First-principles data

Calculations on WBaO$_{4}$ in Cmcm with r2SCAN yield a m$_{e}$* (DOS) of 0.74 m_0, a conduction band effective density of states N$_{c}$ at room temperature of 1.6e+19 cm^-3, an energy separation between the two lowest conduction bands of 0.27 eV, a hole mass of 3.4 m_0, a valence band DOS mass of 5.7 m_0 and an effective density of states in the valence band at room temperature of 3.4e+20 cm^-3.
With r2SCAN+rVV10, we obtain for C$_{14}$H$_{11}$NO$_{2}$ in P-1 a m$_{e}$* (DOS) of 7.9 m_0, a conduction band effective density of states N$_{c}$ at room temperature of 5.6e+20 cm^-3, an energy separation between the two lowest conduction bands of 0.21 eV, a hole mass of 7.3 m_0, a valence band DOS mass of 9.1 m_0 and an effective density of states in the valence band at room temperature of 6.9e+20 cm^-3.
With r2SCAN, we obtain for AgTaO2F2 in P21/m a m$_{e}$* (DOS) of 0.91 m_0, a conduction band effective density of states N$_{c}$ at room temperature of 2.2e+19 cm^-3, an energy separation between the two lowest conduction bands of 0.17 eV, a hole mass of 5.6 m_0, a valence band DOS mass of 7.9 m_0 and an effective density of states in the valence band at room temperature of 5.6e+20 cm^-3.
Calculations on Ag4TiTe4 in I-42m with r2SCAN+rVV10 yield a m$_{e}$* (DOS) of 3.1 m_0, a conduction band effective density of states N$_{c}$ at room temperature of 1.4e+20 cm^-3, an energy separation between the two lowest conduction bands of 0.03 eV, a hole mass of 1.1 m_0, a valence band DOS mass of 2.6 m_0 and an effective density of states in the valence band at room temperature of 1.1e+20 cm^-3.
Calculations on HgRe2O8 in P-3 with r2SCAN+rVV10 yield a m$_{e}$* (DOS) of 3.0 m_0, a conduction band effective density of states N$_{c}$ at room temperature of 1.3e+20 cm^-3, an energy separation between the two lowest conduction bands of 0.96 eV, a hole mass of 4.7 m_0, a valence band DOS mass of 8.2 m_0 and an effective density of states in the valence band at room temperature of 5.9e+20 cm^-3.
With r2SCAN, we obtain for CsLuCr2O8 in P-3m1 a m$_{e}$* (DOS) of 3.1 m_0, a conduction band effective density of states N$_{c}$ at room temperature of 1.3e+20 cm^-3, an energy separation between the two lowest conduction bands of 0.00 eV, a hole mass of 5.9 m_0, a valence band DOS mass of 7.3 m_0 and an effective density of states in the valence band at room temperature of 4.9e+20 cm^-3.
Calculations on MgGaBi in F-43m with r2SCAN+rVV10 yield a m$_{e}$* (DOS) of 2.5 m_0, a conduction band effective density of states N$_{c}$ at room temperature of 9.7e+19 cm^-3, an energy separation between the two lowest conduction bands of 0.33 eV, a hole mass of 0.099 m_0, a valence band DOS mass of 0.61 m_0 and an effective density of states in the valence band at room temperature of 1.2e+19 cm^-3.
With r2SCAN+rVV10, we obtain for monoclinic RbNaTl2Cl4 in P2/m a m$_{e}$* (DOS) of 0.86 m_0, a conduction band effective density of states N$_{c}$ at room temperature of 2e+19 cm^-3, an energy separation between the two lowest conduction bands of 0.61 eV, a hole mass of 2.1 m_0, a valence band DOS mass of 3.3 m_0 and an effective density of states in the valence band at room temperature of 1.5e+20 cm^-3.
Calculations on Rb2KUCl6 in C2/m with r2SCAN+U yield a m$_{e}$* (DOS) of 0.35 m_0, a conduction band effective density of states N$_{c}$ at room temperature of 5.1e+18 cm^-3, a ΔE to next CB (same spin) of 0.24 eV, an absolute energy difference between the majority- and minority-spin conduction band edges of 0.08 eV, a valence band DOS mass of 34 m_0 and an effective density of states in the valence band at room temperature of 4.9e+21 cm^-3.
With r2SCAN+U, we obtain for Al$_{2}$NiO$_{4}$ in Cm a m$_{e}$* (DOS) of 7.1 m_0, a conduction band effective density of states N$_{c}$ at room temperature of 4.8e+20 cm^-3, a ΔE to next CB (same spin) of 0.06 eV, a hole mass of 34 m_0, a valence band DOS mass of 11 m_0 and an effective density of states in the valence band at room temperature of 9.2e+20 cm^-3.
Calculations on C$_{15}$H$_{12}$ClNO$_{5}$ in P-1 with r2SCAN+rVV10 yield a m$_{e}$* (DOS) of 5.4 m_0, a conduction band effective density of states N$_{c}$ at room temperature of 3.1e+20 cm^-3, an energy separation between the two lowest conduction bands of 0.05 eV, a hole mass of 11 m_0, a valence band DOS mass of 13 m_0 and an effective density of states in the valence band at room temperature of 1.2e+21 cm^-3.
With r2SCAN+rVV10, we obtain for Ga$_{2}$Te$_{2}$S in Cc a m$_{e}$* (DOS) of 0.53 m_0, a conduction band effective density of states N$_{c}$ at room temperature of 9.8e+18 cm^-3, an energy separation between the two lowest conduction bands of 0.34 eV, a hole mass of 0.51 m_0, a valence band DOS mass of 0.86 m_0 and an effective density of states in the valence band at room temperature of 2e+19 cm^-3.